With HSE06//r2SCAN+rVV10, we obtain for a Ge(100)-(2×1) slab with one H per dimer atom, after 2.3 HCl molecules per nm² are adsorbed (1.28 nm² cell) (remark: a rebuilt layer, which a real surface needn't reach; r2SCAN+rVV10 missed its lab check on level shifts) a ΔV_vac relative to the unmodified surface, referenced to the bulk-like potential in the slab interior of 0.67 eV.